Formula & Symmetry & Case & Method & Remark & Result \\
\hline
α-cristobalite SiO2(101) with 4.9 single silanols per nm² & - & surface O atom (bonded to Si, and to Mg of the adsorbate; accepting an H bond from N; level with the adsorbate-free surface's top heavy atom; one of 2 alike) beside reacted bis(N,N'-diisopropylacetamidinato)magnesium (turned into C16H36MgN4 (with H2 from the slab, on O)), coverage 0.61 per nm² & r2SCAN on r2SCAN+rVV10 geometries & other products may be lower & ground-state q$_{Bader}$(O) -1.58 e; QTAIM charge of O in the presence of the core hole, including the hole's charge -0.88 e; difference between the highest and lowest initial-state O 1s shifts of like atoms 0.06 eV \\
tetragonal W$_{5}$Si$_{3}$ & No. 140 & Cl interstitial (Cl$_{\mathrm{i}}$) & LAK + defect scattering theory & not checked against measurements; a host atom left its site as it relaxed; spin-orbit coupling would change it & direction-averaged residual resistivity per atomic percent in the dilute limit 72.5 μΩ cm per at.% \\
CHCC* on Mo(111) & - & - & optB88-vdW//rev-vdW-DF2 & the same calculation in rev-vdW-DF2 missed its lab check & formation energy w.r.t. CH$_{4}$(g) + H$_{2}$(g) 2.77 eV \\
coincidence interface of Ru(0001) with Ti-terminated TiN(111) & - & 16:13 lattice match, 13.9° rotation, strains of 0.3% and 0.3% in TiN & r2SCAN+rVV10 & the same calculation in r2SCAN missed its lab check; an idealized interface & work of adhesion (W$_{adh}$) 5.83 J m-2 \\
2×1-reconstructed Si(001) with a single atomic layer of Ge at the surface, otherwise H-saturated & - & reaction B2H6(g) → BH3* + BH3(g) (dissociative adsorption) at the two atoms of one dimer (bare Ge and bare Ge), surface cell area 2.36 nm² & ωB97M-V//r2SCAN+rVV10 & r2SCAN+rVV10 missed its lab check on barriers; the products lie above the transition state; the saddle covers only part of the step & E$_{a}$ from the adsorbed state 0.66 eV; transition state energy with respect to the isolated reactants 0.23 eV; energetic span δE, max(E$_{j}$ − E$_{i}$) with state j after state i, desorption included 0.82 eV \\
wurtzite Al$_{0.75}$Sc$_{0.25}$N with 8.33% Be on the cation sublattice and 8.33% O on the anion sublattice & - & zero pressure, one Al$_{32}$Sc$_{12}$Be$_{4}$N$_{44}$O$_{4}$ SQS & r2SCAN+rVV10 & - & effective coordination number (ECN) of Al 4.0; mean bond length around Al 1.891 angstrom; effective coordination number (ECN) of Be 3.0; mean bond length around Be 1.699 angstrom; effective coordination number (ECN) of Sc 4.0; mean bond length around Sc 2.069 angstrom \\
(2×2)-O_fcc/Ir(111) at θ_O = 0.25 & - & surface O atom (bonded to Ir, and to C and Si of the adsorbate; 1.1 Å above the adsorbate-free surface's top heavy atom) beside reacted SiMe3(NMe2) (split into C4H12NSi (on Ir and O) and CH3 (on O)), θ = 0.98 nm⁻² & RPBE ΔSCF on r2SCAN+rVV10 geometries & its lab check passed, but had no case like this; other products may be lower & O 1s core-level binding energy relative to E$_{F}$ (calibrated against one experimental peak) 532.40 eV \\
gas-phase dissociation MoCpH⁻ → MoH + Cp⁻ & - & - & ωB97M-V//ωB97X-D3(BJ) & not checked against measurements & dissociation energy D_0 2.19 eV \\
pseudomorphic Re overlayer on Ti(0001) & - & 2-layer film & r2SCAN+rVV10 & the slab's magnetism may be an artefact & E$_{vac}$ − E$_{F}$ 4.91 eV; min. distance, first deposited layer to substrate titanium atoms 2.65 angstrom; magnitude of the Hirshfeld spin population N↑ − N↓ per atom in the top layer 0.00 μB; E$_{d}$ − E$_{F}$ of the surface layer -0.48 eV \\
Sr-Hf co-doped wurtzite GaN with 25% Sr and 25% Hf on the cation sites & - & zero pressure, one Ga$_{24}$Sr$_{12}$Hf$_{12}$N$_{48}$ SQS & r2SCAN+rVV10 & - & Q$_{Bader}$(Ga), mean 1.61 e; Q$_{Bader}$(Sr), mean 1.45 e; Q$_{Bader}$(Hf), mean 2.27 e; Q$_{Bader}$(N), mean -1.73 e \\
amorphous multicomponent oxide with In, Ga and Zn cations in a mole ratio of 1:3:6 & - & H atom (neighbours In at 1.76 Å (which has 4 O), Zn at 1.91 Å (4 O); nearest O at 2.34 and 2.77 Å) at an O vacancy holding one H (charge 0; as H on metal; the missing O was bonded to 1 In and 2 Zn; nearest metals Zn at 1.8 Å, In at 2.2 Å, Zn at 2.5 Å, Zn at 2.8 Å and Zn at 3.0 Å) & HSE06 on r2SCAN geometries & not checked against measurements; a learned potential made the glass; it may ionize in a larger cell; this form is never the stable one in HSE06 & one-third of the trace of the ¹H hyperfine tensor 6.7 MHz; smallest-magnitude eigenvalue of the ¹H hyperfine matrix 5.2 MHz; middle eigenvalue of the ¹H hyperfine matrix (ordered by magnitude) 5.7 MHz; ¹H hyperfine interaction along the principal axis of strongest coupling 9.3 MHz \\
dissociative electron attachment to gas-phase GeO$_{2}$ yielding O⁻ and GeO & - & - & ωB97M-V//ωB97X-D3(BJ) & not checked against measurements & thermochemical threshold at 0 K 1.32 eV \\